Calculated properties

| crystal | space group | theory | rigidity modulus [GPa] | tensile modulus [GPa] |
|---|---|---|---|---|
| Ba20OTe19 | P-1 | r²SCAN | 17 | 42 |
| Gd12Mg3Al10Si6O48 | R-3 | r²SCAN | 95 | 240 |
| SrCa2Te2I2 | R-3m | r²SCAN | 9 | 22 |
| Ti<sub>9</sub>In<sub>4</sub>C<sub>6</sub> | P-3m1 | r²SCAN | 94 | 234 |
| Zn(IO<sub>3</sub>)<sub>2</sub> | Pa-3 | r²SCAN | 26 | 65 |
| Ta<sub>17</sub>SbN<sub>30</sub> | Amm2 | r²SCAN | 106 | 279 |
| Co<sub>3</sub>Ir | P-1 | r²SCAN | 99 | 263 |
| Ta<sub>26</sub>C<sub>27</sub> | R-3m | r²SCAN | 225 | 549 |
| NiTiO3 | Imm2 | r²SCAN | 71 | 186 |
| SrNiO<sub>3</sub> | Pnma | r2SCAN+rVV10 | 52 | 134 |
| Ca<sub>5</sub>YGe<sub>3</sub> | Cccm | r²SCAN | 27 | 67 |
| Ba<sub>4</sub>InAs<sub>3</sub>Te | Cmmm | r2SCAN+rVV10 | 18 | 47 |
| GaTaTe | P4/nmm | r²SCAN | 36 | 86 |
| ScZr3C3 | Cm | r2SCAN+rVV10 | 122 | 292 |
| YRh<sub>3</sub>O<sub>6</sub> | C2/m | r²SCAN | 70 | 182 |
| CaB<sub>2</sub>O<sub>4</sub>(I) | - | r2SCAN+rVV10 | 43 | 111 |